{"compound": "Mo₈C₃P", "space_group": "No. 89", "method": "HSE06", "remark": "doubtful: the cell and its end members may not have kept one structure", "mixing enthalpy with respect to I4/mcm Mo₂P and I4/mcm Mo₂C [meV/atom]": 56.48}